Within r2SCAN, tetragonal Cr8 V1 in I4/mmm is found to have a shear modulus of 104 GPa and a Young modulus of 242 GPa.